Calculated properties

According to r2SCAN+rVV10, a random alloy of Ba0.743Pb0.257Te (space group Fm-3m) has a mean nearest neighbour distances (Pb–Te) of 3.36 Å and a mean nearest neighbour distances (Ba–Te) of 3.48 Å.
At the r²SCAN level, a random alloy of Ca0.2Ba1.8CuO3 (space group Immm) shows a mean nearest neighbour distances (Ba–O) of 2.75 Å and a mean nearest neighbour distances (Ca–O) of 2.60 Å.
According to r²SCAN, a random alloy of Y0.5Zr0.5N (space group Fm-3m) has a mean nearest neighbour distances (Zr–N) of 2.33 Å and a mean nearest neighbour distances (Y–N) of 2.40 Å.
At the r2SCAN+rVV10 level, a random alloy of InAs0.889P0.111 (space group F-43m) shows a mean nearest neighbour distances (In–P) of 2.57 Å and a mean nearest neighbour distances (In–As) of 2.63 Å.
At the r2SCAN+rVV10 level, a random alloy of CdSe0.257Te0.743 (space group F-43m) shows a mean nearest neighbour distances (Cd–Te) of 2.82 Å and a mean nearest neighbour distances (Cd–Se) of 2.67 Å.
At the r²SCAN level, a random alloy of Y0.25Fe0.75Pd3 (space group Pm-3m) shows a mean nearest neighbour distances (Fe–Pd) of 2.75 Å and a mean nearest neighbour distances (Y–Pd) of 2.84 Å.
According to r2SCAN+U, a random alloy of YV0.625Ti0.375O3 (space group Pnma) has a mean nearest neighbour distances (Ti–O) of 1.98 Å and a mean nearest neighbour distances (V–O) of 2.06 Å.
According to r²SCAN, a random alloy of Y6W0.5Te0.5O12 (space group R-3) has a mean nearest neighbour distances (W–O) of 1.94 Å and a mean nearest neighbour distances (Te–O) of 1.95 Å.
At the r2SCAN+U level, a random alloy of Ni0.25Ca0.75Nb2O6 (space group Pbcn) shows a mean nearest neighbour distances (Ni–O) of 2.14 Å and a mean nearest neighbour distances (Ca–O) of 2.34 Å.
According to r2SCAN+U, a random alloy of Mn0.75Ni0.25MoO4 (space group P2/c) has a mean nearest neighbour distances (Ni–O) of 2.09 Å and a mean nearest neighbour distances (Mn–O) of 2.15 Å.
According to r²SCAN, a random alloy of Ti3Al0.5Ga0.5 (space group P63/mmc) has a mean nearest neighbour distances (Ti–Al) of 2.84 Å and a mean nearest neighbour distances (Ti–Ga) of 2.84 Å.
According to r²SCAN, a random alloy of CaRh0.5Zr0.5O3 (space group Pnma) has a mean nearest neighbour distances (Zr–O) of 2.08 Å and a mean nearest neighbour distances (Rh–O) of 2.01 Å.